## SnNS3 (R-3), -3.6% uniaxial strain along [11-20]
DFT-HSE06 results
theoretical energy band gap: 0.00 eV

## BaAuSn3 (I4mm), -3% biaxial strain in the (001) plane, other dimensions held
DFT-PBEsol results
theoretical energy band gap: 0.00 eV

## Cu2CdSnSeTe3 (Ama2, no. 40)
vdW-DF-cx results
theoretical energy band gap: 0.00 eV

## C18H12Br4 (P-1, no. 2), +2.4% biaxial strain in the (001) plane, other dimensions held
r2SCAN+D3(BJ) results
theoretical energy band gap: 1.51 eV

## ScB3N4 (Cm, no. 8)
DFT-HSE06 results
theoretical energy band gap: 1.37 eV

## NbCo2 (P63/mmc, no. 194), -1.5% uniaxial strain along [0001]
AM05 results
theoretical energy band gap: 0.00 eV
lab value: unstrained NbCo2 (MgCu2 type, Fd-3m): band gap 0 eV (a metal, no gap)

## ZnO (zinc(II) oxide) (R3m, no. 160), -2% biaxial strain in the (10-10) plane
DFT-r2SCAN results
theoretical energy band gap: 1.15 eV
lab value: unstrained ZnO (P63mc): band gap 3.4 eV (0 K)

## ZrTi2NiSi4 (Pm, no. 6), -2.4% biaxial strain in the (001) plane
DFT (LDA) results
theoretical energy band gap: 0.00 eV

## FePd3Ni4 (Immm, no. 71)
vdW-DF2 results
theoretical energy band gap: 0.00 eV

## In4C2SSe (I-4)
DFT-PBEsol results
theoretical energy band gap: 0.49 eV

## W3GaC2 (P63/mmc), -1.6% biaxial strain in the (0001) plane
DFT (LDA) results
theoretical energy band gap: 0.00 eV

## PbZn4Se2Te3 (I-4m2, no. 119)
DFT-HSE06 results
theoretical energy band gap: 1.35 eV